Simulation summary

With EAM (force field), we obtain for CuAuAg3 (C2/c) (remark: doubtful: the cell and its end members may not have kept one structure) an energy of mixing from Au2Ag3 and Cu2Ag3 in the Immm structure of -18.88 meV/atom.